crystal; symmetry; system; functional; remark; result
MnCoB2; Pmc21, no. 26; -; r²SCAN; -; "electronic DOS in a window of about ±0.4 eV centered on the Fermi energy 0.468 states/eV per atom; spin polarization ratio near the Fermi energy -40.86 %; largest atomic spin magnetic moment 2.284 μ_B"
α′-Ag3In; Pm-3m, no. 221; substitutional Hg impurity at the In site (Hg_In), 1 in 8; LDA; doubtful; electronic DOS in a window of about ±0.4 eV centered on the Fermi energy 0.319 states/eV per atom
GeSb3Se6; P1, no. 1; -; rVV10; -; electronic DOS in a window of about ±0.4 eV centered on the Fermi energy 0.442 states/eV per atom
Hf2Pt9Zn; P4/mmm; -; r²SCAN+SOC; -; electronic DOS in a window of about ±0.4 eV centered on the Fermi energy 0.496 states/eV per atom
Hf3Ta4C7; C2/m, no. 12; neutral Ta-on-Hf antisite (Ta_Hf) (site 2 of 2), 42-atom cell; GGA-PBEsol; -; electronic DOS in a window of about ±0.4 eV centered on the Fermi energy 0.256 states/eV per atom
Ti5Cu3; P4/mmm, no. 123; neutral vacant Ti site (Va_Ti) (site 3 of 3), 32-atom cell; MS-B86bl; -; electronic DOS in a window of about ±0.4 eV centered on the Fermi energy 1.067 states/eV per atom
B2 PdCu; Pm-3m; Be substituting for Cu, 1 in 16; r²SCAN; -; electronic DOS in a window of about ±0.4 eV centered on the Fermi energy 0.755 states/eV per atom
Sc2Rh3Sn2; R3m, no. 160; -; GGA-PBEsol; -; electronic DOS in a window of about ±0.4 eV centered on the Fermi energy 0.438 states/eV per atom
ordered Mg0.5Zn0.5Ni2; F-43m, no. 216; substitutional Ga impurity at the Zn site (Ga_Zn), 1 in 4; HSE12s; -; electronic DOS in a window of about ±0.4 eV centered on the Fermi energy 0.571 states/eV per atom
Sr2ZrAlO6; I4/mmm, no. 139; substitutional S impurity at the O site (S_O), 1 in 18; vdW-DF-cx; -; electronic DOS in a window of about ±0.4 eV centered on the Fermi energy 0.477 states/eV per atom
hcp Au; P63/mmc; Zn substituting for Au, 1 in 36; optB86b-vdW; -; electronic DOS in a window of about ±0.4 eV centered on the Fermi energy 0.316 states/eV per atom
MoP2; Cmc21; Y substituting for Mo, 1 in 12; r²SCAN+SOC; -; electronic DOS in a window of about ±0.4 eV centered on the Fermi energy 0.236 states/eV per atom
Ca5Bi3; P63/mcm, no. 193; neutral vacant Ca site (Va_Ca) (3-fold site), 32-atom cell; GGA-PBEsol; -; electronic DOS in a window of about ±0.4 eV centered on the Fermi energy 0.259 states/eV per atom
VW4Ge2Si8; Fmm2, no. 42; -; WC; -; electronic DOS in a window of about ±0.4 eV centered on the Fermi energy 0.242 states/eV per atom
MgScAu2Si2; P-6m2, no. 187; neutral Au-on-Sc antisite (Au_Sc), 24-atom cell; LDA; -; electronic DOS in a window of about ±0.4 eV centered on the Fermi energy 0.301 states/eV per atom
Ca2AgIn; Fm-3m, no. 225; neutral Ag-on-In antisite (Ag_In), 32-atom cell; BEEF-vdW; -; electronic DOS in a window of about ±0.4 eV centered on the Fermi energy 0.649 states/eV per atom
Pt5Pd3; R-3m, no. 166; substitutional Au impurity at the Pd site (Au_Pd), 1 in 12; HISS; -; electronic DOS in a window of about ±0.4 eV centered on the Fermi energy 1.066 states/eV per atom
CaRhAsF; P4/nmm, no. 129; neutral vacant Ca site (Va_Ca), 32-atom cell; r²SCAN+SOC; -; electronic DOS in a window of about ±0.4 eV centered on the Fermi energy 0.332 states/eV per atom
ordered W0.5Mo0.5Si0.5Ge1.5; Cm, no. 8; neutral vacant W site (Va_W), 36-atom cell; r²SCAN; -; electronic DOS in a window of about ±0.4 eV centered on the Fermi energy 0.169 states/eV per atom
Rh2Ga2Ge; P-3m1, no. 164; neutral Rh-on-Ge antisite (Rh_Ge), 30-atom cell; HISS; -; electronic DOS in a window of about ±0.4 eV centered on the Fermi energy 0.348 states/eV per atom
Nb2FeB2; P4/mbm, no. 127; substitutional Pt impurity at the Fe site (Pt_Fe), 1 in 6; GGA-PBEsol; -; "electronic DOS in a window of about ±0.4 eV centered on the Fermi energy 0.533 states/eV per atom; spin polarization ratio near the Fermi energy 27.09 %; net magnetic moment of the simulation cell (spin only) 9.067 μ_B; largest atomic spin magnetic moment 1.709 μ_B"
Sc3AsTe3; P21/m, no. 11; -; r²SCAN; -; electronic DOS in a window of about ±0.4 eV centered on the Fermi energy 0.162 states/eV per atom
Cr2Rh; Fd-3m, no. 227; substitutional Ni impurity at the Cr site (Ni_Cr), 1 in 16; r²SCAN; -; electronic DOS in a window of about ±0.4 eV centered on the Fermi energy 0.861 states/eV per atom
BaSi2 (barium disilicide); P6/mmm, no. 191; substitutional Cs impurity at the Ba site (Cs_Ba), 1 in 12; PBEsol+D3(BJ)+U; -; electronic DOS in a window of about ±0.4 eV centered on the Fermi energy 0.528 states/eV per atom
Mg12In3Ga; P4/mmm; neutral In-on-Mg antisite (site 3 of 5), 32-atom cell; GGA-PBEsol; -; electronic DOS in a window of about ±0.4 eV centered on the Fermi energy 0.398 states/eV per atom
SrAuAl4Ge2; R-3m, no. 166; neutral Au-on-Ge antisite (Au_Ge), 32-atom cell; r²SCAN; -; electronic DOS in a window of about ±0.4 eV centered on the Fermi energy 0.221 states/eV per atom
Fe4Pt3Ni7; P4/mmm; Co substituting for Fe (site 2 of 2), 25% Co; r²SCAN; -; "electronic DOS in a window of about ±0.4 eV centered on the Fermi energy 0.905 states/eV per atom; spin polarization ratio near the Fermi energy -60.25 %; net magnetic moment of the simulation cell (spin only) 16.87 μ_B; largest atomic spin magnetic moment 2.988 μ_B"
ordered La4Ge2.5Sn0.5; I-4, no. 82; substitutional Si impurity at the Ge site (Si_Ge) (site 1 of 2), 1 in 10; r²SCAN+SOC; -; electronic DOS in a window of about ±0.4 eV centered on the Fermi energy 0.401 states/eV per atom
Cd3SnS4; P4/mmm, no. 123; neutral Sn-on-Cd antisite (Sn_Cd) (site 2 of 2), 32-atom cell; LDA; -; electronic DOS in a window of about ±0.4 eV centered on the Fermi energy 0.159 states/eV per atom
Y5Ni2As; Fmmm, no. 69; neutral As interstitial (As_i), 32-atom cell; r²SCAN+rVV10; -; electronic DOS in a window of about ±0.4 eV centered on the Fermi energy 0.794 states/eV per atom
PtTa2Se6; C2/m; -; r²SCAN; -; electronic DOS in a window of about ±0.4 eV centered on the Fermi energy 0.151 states/eV per atom
ordered MoVS2.5Se1.5; Pm, no. 6; neutral vacant vanadium site (Va_V) (next to 1 S and 5 Se), 24-atom cell; rVV10; doubtful: the cell, or its vacuum, may be too small for this result; electronic DOS in a window of about ±0.4 eV centered on the Fermi energy 0.430 states/eV per atom